First-principles data

CdS, slab cut parallel to the (11-20) plane, slab thickness of about 8 Å by PBE → EA 4.28 eV
trigonal ZrSSe in P3m1, free-standing 2D crystal, 1 layer thick by HSE06@PBE → EA 4.74 eV
rhombohedral ScAlO3(11-20) in R3c, 5.1-Å-thick slab by PBEsol → EA 2.83 eV
Pt4Tl2Bi3I3 in Cm, sheet, 2 layers by PBE (remark: doubtful) → EA 3.84 eV
CdTe, slab cut parallel to the (110) plane, ~9 Å thick, outermost Te replaced by Se by PBEsol → EA 4.46 eV
GeSiN2O in P21, (001) surface, 9.6 Å film by HSE06@PBE → EA 3.30 eV
Cd2SeTe in P3m1, (11-20) surface, 9.1 Å film by HSE06@PBE → EA 3.96 eV
low cristobalite (SiO2), (001) slab, 8.8-Å-thick slab by PBE+D3 → EA 3.80 eV; vs experimental value: SiO2 (phase not stated): electron affinity 0.9 eV
trigonal Al2InGaO6(10-10) in P-3m1, 8.2-Å-thick slab by LDA → EA 4.57 eV
galena (PbS), (110) slab, 10.6-Å-thick slab by PW91 → EA 4.32 eV; vs experimental value: PbS (Fm-3m): electron affinity 4.6 eV (300 K)
orthorhombic Zn2SiO4(010) in Pbam, 14.0-Å-thick slab by PBE0 → EA 2.40 eV
trigonal SnSi2Ge3(11-20) in P3m1, slab thickness 8.2 Å, H-passivated by PBE → EA 3.50 eV
CuPt-ordered In2PAs(11-20), 6.3-Å-thick slab by rSCAN → EA 4.53 eV
AlB3N4, free-standing 2D crystal by PBEsol → EA 1.48 eV
rhombohedral Al2O3(11-20) in R-3, 7.3-Å-thick slab by PBE+D3(BJ) → EA 3.71 eV; vs experimental value: Al2O3 (phase not stated): electron affinity 1.92 eV
beta-GaSe in P6_3/mmc, free-standing 2D crystal, 3L by HSE06@PBE → EA 3.70 eV; vs experimental value: GaSe (phase not stated): electron affinity 3.35 eV
tolbachite (CuCl2), free-standing 2D crystal, 2L by PBE+D4 → EA 6.03 eV
Mg2SnBr6, free-standing 2D crystal by PBE0@PBE → EA 2.81 eV
monoclinic Mo4S5SeTe2 in Cm, free-standing 2D crystal, 2L by PBE0@PBE (remark: doubtful) → EA 3.07 eV
MgZnO2 in P3m1, (11-20) surface, 4.9 Å film by HSE06@PBE → EA 3.25 eV
monoclinic Hf2ZrSe6 in C2/m, free-standing 2D crystal, 2L by PBE+D3(BJ) → EA 5.11 eV
trigonal GaAlN2(11-20) in P3m1, 7.9-Å-thick slab by LDA → EA 3.84 eV
Ga2AlSb3 in I-4m2, (100) surface, 4.4 Å film by PBE → EA 3.94 eV
MgZn3O4 in P3m1, (11-20) surface, 6.4 Å film by HSE06@PBE → EA 3.68 eV